Computed values

the wet-chemical oxidation of the silicon–germanium bond in SiH(SiH3)2–GeH3 (SiGe cluster model) by aqueous peracetic acid (3 further explicit waters, etchant at 1 mol/L, one-step oxidation) was studied in ωB97M-V/SMD//B3LYP-D4 (remark: this method missed its lab check; the change with temperature is unreliable; ωB97M-V's barriers for Ge and SiGe are far above those from measured etch rates), where its Δ‡G at 80 °C (greatest increase from the reactants or any preceding local minimum) equals 137.0 kJ mol⁻¹ and its base-10 logarithm of the per-bond Eyring rate in s⁻¹ at 80 °C and an etchant concentration of 1 mol L⁻¹ equals -7.4.
cluster of 4 W atoms on Ag(111) (lowest flat-lying form) was studied in r²SCAN+rVV10, where its d_min(W-W) in the cluster equals 2.35 angstrom, its d_min(Ag_surf) equals 2.77 angstrom, its net Bader charge of the cluster equals 0.78 e, its net spin magnetization of the cluster by Hirshfeld partitioning equals 0.0 Bohr magnetons and its E_adh (vs. isolated cluster at its as-adsorbed geometry, positive if bound) equals 6.95 eV.
An In atom (bonded to 5 O at 2.05 to 2.29 Å) in a-In–Ga–Zn–O with cation ratio In:Ga:Zn = 5:1:3 (defect-free, quenched sample 2) was studied in r²SCAN with semicore states (remark: such values missed their lab check, which had only other elements; a learned potential made the glass), where its C_Q (e²qQ/h) of ¹¹⁵In equals -297 MHz.
Within PBEsol on r²SCAN+rVV10 geometries, a (110) MgO/BeO superlattice in the rock-salt structure (7 and 1 cation planes in turn, stress-free, space group Pm, pseudocubic axes a ≤ b) (remark: not checked against measurements) is found to have a mean Born dynamical charge of oxygen in the a direction of -1.95 e, an avg. O Born effective charge (BEC, bb component) of -1.95 e and an average Born effective charge of O along the c axis of -1.95 e.
Within harmonic transition-state theory on optB88-vdW//rev-vdW-DF2, the reaction NiCp(NO)* + O* → Ni(cyclo[CCHCHCHCH])(NO)* + OH* on Ni(111) (remark: the same calculation in rev-vdW-DF2 missed its lab check on barriers; a ligand is bound by another atom than usual) is found to have a log10 of the reverse rate coefficient in s⁻¹ per surface site at 300 °C, for unit coverages of the reacting species of 0.9.
gaseous CFI (name: fluoroiodomethylene) was studied in PBE0-D3(BJ)//ωB97X-D3(BJ), where its vertical ionisation energy (VIE) equals 9.71 eV and its adiabatic ionisation energy equals 9.15 eV.
Within r²SCAN+rVV10, a surface Cu atom (bonded to 9 Cu, and to Br of the adsorbate; level with the adsorbate-free surface's top heavy atom; one of 3 alike) beside adsorbed atomic Br on adsorbate-free Cu(111) (coverage 1.14 per nm²) is found to have a shortest Cu–Cu bond length of 2.47 angstrom, a length of the longest copper–copper bond of 2.60 angstrom and a Cu–Br(ads) bond length of 2.50 angstrom.
Within hybrid DFT (HSE06), molybdenum adatom on a free-standing trigonal-prismatic (2H) WS2 monolayer (remark: the same atoms are lower as another defect; such values missed their lab check) is found to have a transition level ε(+/0) measured from the VBM of 1.44 eV, a donor ionization energy (+/0) of 0.92 eV and a (+1/0) charge transition level relative to the vacuum level of -4.67 eV.